DFT results

ωB97M-V//r2SCAN+rVV10 run on fluorinated β-Ga2O3(010), with 11.6 F per nm², ligand transfer F* + SiCl4 → Cl* + SiFCl3, which hands Cl to a top Ga atom (originally bonded to 3 F and 2 O; already with 2 Cl in place of as many F), 1.37 nm² cell (remark: r2SCAN+rVV10 missed its lab check on barriers; the surface is metastable, as it has a lower form) finished: ΔE‡ relative to the adsorbed state = 2.24 eV, energy of the transition state relative to the isolated reactants = 1.52 eV, overall barrier including desorption (largest rise from any state to a later one) = 2.24 eV